{"compound": "hexagonal Nb₅Si₃", "system": "K substitutional on Nb (K_{Nb}) (8-fold site), 1 out of 20", "method": "r2SCAN", "lattice parameter a [Å]": 7.593, "unit-cell parameter c [Å]": 5.300, "⟨d⟩ from the doped site to its 8 NNs [Å]": 2.770, "lattice volume change on a per-atom basis [%]": 1.906}
{"compound": "(110)-oriented Pt₃AuZn₄ surface", "space_group": "#123", "system": "8.1 Å thick film", "method": "HSE06", "electron work function [eV]": 4.7}